Calculated properties

Pb2SSe2Sn2Te (Cm), under biaxial strain of +2% in the (001) plane
functional: PET-OMat-S (machine-learned potential)
remark: without LO-TO splitting
top zone-centre optical mode: 162 1/cm

Ag2P4Sn2Sr3 (P-3m1)
functional: hybrid DFT (HSE06)
remark: without LO-TO splitting
top zone-centre optical mode: 297 1/cm

Al3As5B2 (R3m), under biaxial strain of +2.4% in the (10-10) plane, other dimensions fixed
functional: PET-OMat-S (machine-learned potential)
remark: without LO-TO splitting
top zone-centre optical mode: 624 1/cm

F4Ge (I-43m), at p = 2 GPa
functional: vdW-DF-cx
remark: without LO-TO splitting
top zone-centre optical mode: 705 1/cm